First-principles data

ordered Zr<sub>0.5</sub>Ti<sub>0.5</sub>O<sub>2</sub> (space group No. 7), (010) plane strained biaxially by -1.2% / DFT-LDA (remark: doubtful) / hole effective mass (harmonic mean over directions): 2.387 m0